Q: What does PBE0 give for CdZnP₂O₇ in No. 5 (remark: doubtful: it includes the strain energy of another functional's geometry)?
A: The energy of mixing from Zn2P2O7 and Cd2P2O7 in the C2/m structure is 5.453 meV/atom.